First-principles data

Formula & Case & Theory & Remark & Bulk-to-free-surface segregation energy of a substitutional solute, bulk NiSi to NiSi fracture surface (negative ⇒ segregation favoured) [eV] \\
\hline
Ni-site Al substitution at the coincidence interface joining Pnma NiSi(010) to two-layer graphene & 1 solute atom/1.13 nm², supercell matching 4:21 surface cells, rotation θ = 12.6°, ε(graphene) = 2.4%, 1% & r2SCAN+rVV10 & not checked against measurements; an idealized interface, with no sites tried inside the graphene & -2.20 \\